Computed values

crystal  space group  system  functional  remark  result
barium iron niobate (Ba2FeNbO6)  #123  +3% biaxial strain in the (001) plane  PET-OMat-S (machine-learned potential)  not the ground state  energy relative to the unstrained cell 20.53 meV/atom; mean in-plane stress, positive in tension 7.506 GPa
Cs2SiF6  Fm-3m  on the lattice of Tl2SiF6  DFT (LDA)  -  hole mass (harmonic mean over directions) 2.765 m_e
aluminum niobate (AlNbO4)  #65  -  LDA (VWN)  -  mean electron mass 0.85 electron masses
SiO2  P6222  -  DFT (r2SCAN)  doubtful: it includes the strain energy of another functional's geometry  energy relative to the P213 structure -1.23 meV/atom
Ti3Mo3Al2C4  P3m1  -  DFT (r2SCAN)  -  lattice constant a 3.031 Å; lattice constant c 18.67 Å; density 5.966 g/cm³; mean distance to the nearest neighbour 2.220 Å; shortest distance from C to its first shell of neighbours 2.072 Å; longest distance from C to its first shell of neighbours 2.220 Å
zinc-blende germanium carbide  -  -0.75% biaxial strain in the (110) plane  DFT (PBEsol)  -  lowest optical phonon at the zone centre (negative if imaginary) 664.8 cm⁻¹; mean electronic relative permittivity 7.875; long-wavelength refractive index (mean over directions) 2.806
GaInAsN  #24  -  PET-OMat-S (machine-learned potential)  -  volume 19 Å³ per atom
intermetallic AuSn4  #68  on the lattice of PdSn4  DFT (PBE)  -  density of states within about 0.2 eV of the Fermi level 0.419 states/eV per atom